Formula & Space group & System & Method & Density of states within about 0.4 eV of the Fermi level [states/eV per atom] \\
\hline
cubic NaInGe & #216 & mercury-for-sodium substitution (Hg_Na), sublattice concentration 1/8 & r2SCAN-L & 0.162 \\
hexagonal Ta₉Co₂S₆ & #189 & - & HSE & 0.370 \\
monoclinic Mg₂YIn₃ & #12 & tin-for-indium substitution (Sn_In) (next to 4 In, 4 Mg and 4 Y), sublattice concentration 1/18 & mBEEF & 0.387 \\
monoclinic PbSn₂HgTe₄ & #10 & - & vdW-DF-cx & 0.373 \\
CaAg5F8 & I-4 & Cu substituting for Ag (4-fold site), 1 in 10 & MGGAC & 0.253 \\
hexagonal LuIr₃B₂ & #191 & - & r2SCAN+SOC & 0.312 \\
Ru4Rh5 & I4/mmm & neutral Rh vacancy (next to 6 Rh and 6 Ru), 27-atom cell & r²SCAN & 1.051 \\
MgScGa & P31m & Cd substituting for Ga (next to 6 Mg and 3 Sc), 1 in 9 & MS0 & 0.372 \\
orthorhombic Zr₃CuP & #63 & - & r²SCAN & 0.788 \\
tetragonal Ti₂PtSi₂ & #127 & neutral titanium vacancy (V_Ti), cell size N_atoms = 30 & r²SCAN & 0.525 \\
tetragonal LaPtIn₃ & #107 & tin-for-indium substitution (Sn_In) (9-fold site), sublattice concentration 1/15 & HSE & 0.376 \\
PtCu2Al2 & P3m1 & neutral Al vacancy (8-fold site), 30-atom cell & HSE & 0.282 \\